Simulation summary

a La5Si3/Si(111) stack, with segregated Zr was studied in r2SCAN with HSE06 band edges (remark: this method failed its lab check), where its φ_Bn equals 0.31 eV and its φ_Bp equals 0.81 eV. the GaAs/In0.1875Al0.375Ga0.4375As heterojunction, (001) orientation, at the in-plane lattice constant of GaAs was studied in HSE06 + spin-orbit coupling, where its ΔE_c (second layer relative to the first layer) equals 0.160 eV, its ΔE_v (first layer relative to the second layer) equals 0.136 eV, its computed E_g(first layer) equals 1.304 eV and its computed E_g(second layer) equals 1.600 eV. Within r2SCAN with HSE06 band edges, ErPt2 on InGaP2(001) (remark: this method failed its lab check; 4f levels left out) is found to have a φ_Bn of 0.90 eV and a φ_Bp of 0.84 eV. Within r²SCAN, amorphous ZrO2 covered by crystalline MoC, with 4.5 O/nm² at the interface (remark: a learned potential made the glass) is found to have a vacuum work function of the electrode cleaved from the insulator of 5.500 eV.